formula, symmetry, system, method, remark, result
barium iron niobate, P4/mmm, -, RPBE, -, density of states N(E) averaged over approximately E_F ± 0.4 eV 0.188 states/eV per atom; spin polarisation near the Fermi level -42.95 %; maximum local spin moment 3.435 Bohr magnetons
hexagonal close-packed osmium, -, "(10-11) face, thickness t = 12.5 Å", revPBE, doubtful: it includes the strain energy of another functional's geometry, surface energy γ 3.33 J/m²
SrBaO2, P4/mmm, "(110) face, thickness t = 13.6 Å", DFT (PBE), -, E_vac − E_CBM 1.10 eV
Bi2AlGa, P3m1, "(11-20) face, thickness t = 6.7 Å", DFT (PBEsol), doubtful: the gap is so narrow that the bands may be crossed or inverted, calculated bandgap energy 0.14 eV